Simulation summary

r2SCAN gives intermetallic CaCuIn₂ [#63] a modulus of rigidity of 36 GPa and a tensile modulus of 90 GPa. r2SCAN gives Mg₂Cd₃TeS₄ [#119] a density ρ of 4.10 g cm⁻³, an energy relative to competing phases of 42 meV per atom and a cohesion energy of 3.14 eV/atom. an optimally tuned hybrid (PBE-based) gives Hg2Nb2O7 [Fd-3m] a tuned short-range Hartree–Fock exchange fraction of 19.5 % and a mean-square spread of the Wannier orbital chosen for optimal tuning of 1.23 Å². an optimally tuned hybrid (PBE-based, with a spin-orbit correction) predicts that Ba₃(AsO₄)₂ [#166] has a computed optimally tuned hybrid-functional separation between the lowest direct gap and the fundamental gap of 0.22 eV. HSE06 gives zinc tin sulfide (Zn₂SnS₄) [#82] a magnetic moment per atom of 0.00 μ_B/atom. HSE06 predicts that hexagonal perovskite Ba₅Ta₄O₁₅ has a phonon thermal conductivity along a at 300 K from the BTE with HSE06 force constants of 3.08 W/(m K), a HSE06 phonon thermal conductivity in the b direction at 300 K from Boltzmann transport theory of 3.08 W/(m K), a HSE06 lattice thermal conductivity κ_lat in the c direction at 300 K from the phonon Boltzmann equation of 1.81 W/(m K), a phonon mean free path at 50% cumulative lattice thermal conductivity at 300 K (BTE, HSE06) of 9.3 nm, a mean lattice contribution to the thermal conductivity at 300 K with all elements monoisotopic (Boltzmann equation, HSE06) of 2.66 W/(m K) and a relative weight of the four-phonon channel in the scattering of phonons that carry heat, from HSE06-based Boltzmann transport at 300 K of 9.0 %. r2SCAN gives scandium indium fluoride (ScInF₆) [#148] a density ρ of 3.72 g cm⁻³, an energy relative to competing phases of 1 meV per atom and a cohesion energy of 4.99 eV/atom. HSEsol gives InAsS₄ [#82] a magnetic moment per atom of 0.00 μ_B/atom. r2SCAN predicts that the (101̄2) face of intermetallic Sc₃Mg₂Pd₃ [#193] has a WF of 3.62 eV. r2SCAN gives Ag2AlBS4 [I-4] an E_form of -0.62 eV/atom. r2SCAN gives the (100) face of cubic Laves phase YAl₂ a surface energy per unit area of 1.47 J/m². r2SCAN+rVV10 predicts that Bi₄Se₃S₃ [#26] has a density ρ of 7.29 g cm⁻³, an energy relative to competing phases of 11 meV per atom and a cohesion energy of 3.17 eV/atom.